| compound | space group | system | functional | remark | unstable SFE with both in-plane and out-of-plane relaxation [mJ/m²] |
|---|---|---|---|---|---|
| Zr | P63/mmc | slip by 1/3[-1-123] on (11-22) | LDA on r²SCAN geometries | not checked against measurements | 722 |